compound & symmetry & functional & CBM splitting between the two spin channels [eV] \\
\hline
MnSrF6 & R-3m, #166 & GW (G0W0@r²SCAN) & 0.17 \\